{"compound": "TiNbPdZn", "space_group": "P4mm", "method": "r²SCAN", "interband ε2 (3 eV)": 16, "interband ε2 (5 eV)": 9.0}
{"compound": "FeZnAl2", "space_group": "P4/mmm", "method": "r²SCAN", "calculated band gap [eV]": 0.00}